Calculated properties

At the DFT (r2SCAN) level, Sc-substituted wurtzite AlN (8.33% cation-site substitution) ((0001) film at -1% biaxial strain, one quasi-random Al44Sc4N48 cell, single domain) (remark: not checked against measurements) shows an elastic stiffness coefficient c11 (Voigt notation) of 394 GPa, an elastic stiffness coefficient c12 (Voigt notation) of 154 GPa, an elastic stiffness coefficient c13 (Voigt notation) of 118 GPa, an elastic stiffness coefficient c33 (Voigt notation) of 358 GPa and an elastic stiffness coefficient c44 (Voigt notation) of 112 GPa.
According to PBEsol on HSE06 geometries, the N interstitial in bixbyite diindium trioxide (charge 0, spin 1/2, about C1 symmetry) has a total spin population on the In atoms of 0.04 electrons, a total spin population on the N atoms of 0.49 electrons and a total spin population on the O atoms of 0.46 electrons.
At the DFT (LDA) level, layered h-Zn0.67Mg0.33O (constrained flat) with 4.17 cat.% Na and charge-compensating oxygen vacancies (2.08% of O sites) (stress-free, one quasi-random Zn30Mg16Na2O47 cell) (remark: not checked against measurements) shows a total energy difference with respect to the wurtzite phase of 31.1 meV per formula unit.
According to r2SCAN+rVV10, an individual In atom on an uncovered MgO(100) substrate (unreacted with the surface) (remark: this method missed its lab check) has a binding energy relative to the free atom (positive = bound) of 0.89 eV.
According to a collision-limit estimate on PBE0-D3(BJ), the gas-phase reaction VOCl3 → VCl3 + O (remark: not checked against measurements) has an upper-limit estimate of log10(k∞ / s⁻¹) at T = 200 °C of -37.4, an upper-limit estimate of log10(k∞ / s⁻¹) at T = 300 °C of -27.7 and an upper-limit estimate of log10(k∞ / s⁻¹) at T = 400 °C of -20.9.
At the HSE06 ΔSCF on r2SCAN+rVV10 geometries level, an S atom (bonded to H and C, and to Al of the surface) of intact adsorbed EtSH on bare, unpassivated (10-10) AlN (coverage 1.08 per nm²) (remark: its lab check passed, but had no case like this; at best metastable, as a reacted form is lower) shows a S 2p3/2 core-electron binding energy (CEBE) from the adsorbate-free substrate's vacuum level on a scale anchored to one measured line of 169.46 eV.
According to PBE0-D3(BJ)//ωB97X-D3(BJ), the electron-impact fragmentation of Fe(C4H6)(CO)3 gas into the anion Fe(C4H6)(CO)2⁻ and the cation CO⁺ (ligand: butadiene) (remark: not checked against measurements; the double hybrid and the other functionals disagree) has a 0 K thermochemical limit for the reaction of 14.09 eV.
According to harmonic transition-state theory on rev-vdW-DF2, the reaction cyclo[C(CHCH3)CHCH(O)CHCHCH]* + O* → cyclo[C(CHCH2)CHCH(O)CHCHCH]* + OH* on Mo(111) (remark: this method missed its lab check on barriers) has a log10 of the forward reaction rate per site in s⁻¹ at unit coverages and 200 °C of 4.7, a log10 of the forward reaction rate per site in s⁻¹ at unit coverages and 300 °C of 6.1, a log10 of the forward reaction rate per site in s⁻¹ at unit coverages and 400 °C of 7.1 and a log10 of the reverse rate constant in s⁻¹ at 300 °C, per site at unit coverages of 7.6.